Simulation summary

* CaMgP2TeSe5 [P1]: r2SCAN+D3(BJ) formation energy -0.8 eV per atom
* monoclinic Ba2HgO2Br2 [C2/m, #12]: MACE-MPA-0+D3(BJ) (machine-learned potential) volume 27 Å³ per atom
* anticotunnite magnesium silicide, Ge(Si) defect, site fraction 1/16: hybrid DFT (HSE06) density of states within about 0.4 eV of the Fermi level 0.139 states/eV per atom
* Ac2O2BrCl [P4mm]: MACE-MPA-0 (machine-learned potential) energy of mixing from AcOBr and AcOCl in the P4/nmm structure 3.996 meV/atom
* omega-tungsten diboride, Mn(W) defect, site fraction 1/16: DFT (PBEsol) density of states within about 0.4 eV of the Fermi level 0.279 states/eV per atom
* hexagonal Ti4C3Sb [P63/mmc, #194], N(C) defect (site 2 of 2), 5.56% N doping: TASK density of states within about 0.4 eV of the Fermi level 0.391 states/eV per atom
* NiAs-type TiSe [P63/mmc], Ir substituting for Ti, 1 in 18: hybrid DFT (HSE06) (remark: doubtful: the cells may differ in a second way, such as a distortion that only some of them made, so their differences needn't come from the stated change) density of states within about 0.4 eV of the Fermi level 0.470 states/eV per atom
* rock-salt InAs [Fm-3m], Pd substituting for In, 1 in 16: HISS density of states within about 0.4 eV of the Fermi level 0.400 states/eV per atom